First-principles data

At the r²SCAN level, InMnV6 (#200) shows an ε_2^inter(0.5 eV) of 98, an ε_2^inter(0.75 eV) of 81, an ε_2^inter(1 eV) of 62, an ε_2^inter(1.25 eV) of 45, an ε_2^inter(1.5 eV) of 46 and an ε_2^inter(2 eV) of 26.

At the r²SCAN level, Al3Ba5Ga2Sn (#187) shows a PDOS(E_F) of barium 5d orbitals per eV per atom of Ba of 0.18, a PDOS(E_F) of gallium 4s orbitals per eV per atom of Ga of 0.022, a PDOS(E_F) of gallium 4p orbitals per eV per atom of Ga of 0.30, a PDOS(E_F) of aluminum 3p orbitals per eV per atom of Al of 0.17, a PDOS(E_F) of tin 5s orbitals per eV per atom of Sn of 0.002 and a PDOS(E_F) of tin 5p orbitals per eV per atom of Sn of 0.29.

According to r²SCAN, Au5GaPd4 (#12) has an optical reflectivity R at 450 nm of 52 %, an optical reflectivity R at 550 nm of 59 %, an optical reflectivity R at 633 nm of 63 % and an optical reflectivity R at 650 nm of 63 %.

According to r²SCAN, Cu2HfP2 (#164) has an ε_2^inter(3 eV) of 18 and an ε_2^inter(5 eV) of 9.6.

At the r²SCAN level, Rb2PaPuO6 (P4/mmm) shows a m_e* of 7.90 m₀.

According to r²SCAN, ClFO7Pb2Se2Ti (#4) has a n(Pb 6s) per atom summed over filled states of 1.9, a VBM-referenced center of mass of the occupied Pb 6s partial DOS of -5.33 eV, a n(Pb 6p) per atom summed over filled states of 0.9, a VBM-referenced center of mass of the occupied Pb 6p partial DOS of -2.82 eV, a n(Ti 3d) per atom summed over filled states of 1.9 and a VBM-referenced center of mass of the occupied Ti 3d partial DOS of -3.53 eV.

At the r²SCAN level, Ca6RuO8 (Fm-3m) shows a MFA critical temperature T_c of 7.4 K, a T_CW of -22 K, a magnon bandwidth of 5.5 meV, a maximum magnon velocity of 3.9 km/s and a minimum spin-wave velocity of 2.7 km/s.

At the r²SCAN level, As3Ca2Zn2 (#12) shows a n(Zn 3d) per atom summed over filled states of 10, a VBM-referenced center of mass of the occupied Zn 3d partial DOS of -7.65 eV, a n(As 4s) per atom summed over filled states of 1.8, a VBM-referenced center of mass of the occupied As 4s partial DOS of -11.10 eV, a n(As 4p) per atom summed over filled states of 4.7 and a VBM-referenced center of mass of the occupied As 4p partial DOS of -2.87 eV.